Q: What does r2SCAN give for the Fe_i defect in hexagonal vanadium aluminum carbide (V2AlC) (space group P6_3/mmc)?
A: The Fe magnetic moment is 1.96 Bohr magnetons, the Ω_rel is 12.9 Å^3, the minimum Fe-Al distance is 2.17 Å and the minimum Fe-V distance is 2.45 Å.

Q: What does r2SCAN+rVV10 give for initially bare Rh(100), after adsorbing 13.9 F per nm² (1.15 nm² cell) (remark: from a provisional projection; its electronic state is in doubt)?
A: The mean ICOHP of the intact Rh–Rh back bonds before modification, for surface Rh bonded to 2 F of the added atoms is -1.33 eV and the average back-bond ICOHP to Rh after surface modification (unbroken bonds, surface Rh with 2 added F) is -1.14 eV.

Q: What does HSE06 give for Cu on Ga's site next to Si on As's site in zinc-blende GaAs (space group F-43m) (in its lowest form at each charge) (remark: the pair may not be bound)?
A: The V_rel (q = -2, EF = VBM) is -4.4 Å^3, the V_rel (q = -2, EF = CBM) is -41.9 Å^3, the ∂E^f/∂ε_biax, (001) plane, tensile ε > 0, q = -2, EF = VBM is 23 meV/%, the strain derivative of the defect formation energy for uniaxial stress along [110] (tensile strain positive), charge state -2, EF at the VBM, minimum over defect orientations is -12 meV/% and the max ∂E_form/∂ε for [110] uniaxial stress, tension positive, maximum taken over orientations, charge state q = -2, εF = VBM is 34 meV/%.

Q: What does r2SCAN give for a Zn atom (bonded to 4 O; 3.45 Å from the defect) at an O vacancy (charge +2; the missing O was bonded to 4 Zn; nearest metals Zn at 2.2 Å, Zn at 2.2 Å, Zn at 2.3 Å, Zn at 2.6 Å and In at 2.9 Å) in amorphous In-Zn oxide (In:Zn = 1:5) (remark: such values missed their lab check; a learned potential made the glass)?
A: The ⁶⁷Zn quadrupole coupling constant (C_Q) is 11.8 MHz and the η (EFG) is 0.74.